Computed values

r2SCAN run on TaRh2 [#63] finished: volume = 15.0 Å³ per atom
HSE06 run on NaGeBiTe3 [#156], (11-20) face, 10.8 Å thick film finished: surface energy = 0.32 J/m²